Sr2Pd2In in C2/c, biaxially strained by +3% in the (100) plane / GGA-PBEsol / density of states within about 0.2 eV of the Fermi level 0.461 states/eV per atom / energy relative to the unstrained cell 11.09 meV/atom / mean in-plane stress, positive in tension 2.322 GPa